Computed values

intermetallic Ru₂RhNi (space group Pmmm, #47) was studied in PBEsol, where its near-Fermi-level density of states (DOS, window half-width ≈ 0.2 eV) equals 1.353 states/eV per atom and its Fermi-surface average of vF equals 3.270 10⁵ m/s.